Calculated properties

- InGaZnO4 (R3m) with [Ti_Ga] = 7.7×10²⁰ cm⁻³ (6.25% of all Ga sites), crystal with Ga and Zn in separate layers, periodic array of neutral dopants, at the undoped r2SCAN lattice, no spin-orbit coupling: TASK on r²SCAN geometries (remark: not checked against measurements; dopant states pin the Fermi level, so the carrier count is an estimate) mean energy of the fourth-lowest Ti d level in the conduction band (above the valence band edge) 5.74 eV, bottom of the fourth-lowest Ti d level in the conduction band (above the valence band edge) 5.44 eV, top of the fourth-lowest Ti d level in the conduction band (above the valence band edge) 5.97 eV, filling of the fourth-lowest Ti d level in the conduction band 0.0 %, share on Ti of the fourth-lowest Ti d level in the conduction band 38 %